First-principles data

[PBEsol] cobalt interfacial diffusion at the coincidence-lattice interface of Rh(111) against Si3N4(0001) in its β phase, 25:3 heterointerface supercell, azimuthal angle 30°, misfit strain of 2% and 2% accommodated in Si3N4 (remark: the same calculation in r2SCAN missed its lab check; an idealized interface): migration barrier of the pair of substitutional Co and a vacancy on Rh sites (along [-101]) = 2.10 eV, migration barrier of the pair of substitutional Co and a vacancy on Rh sites (along [1-21]) = 2.10 eV, migration barrier of the Co interstitial or interstitialcy (along [-101]) = 1.75 eV, migration barrier of the Co interstitial or interstitialcy (along [1-21]) = 1.75 eV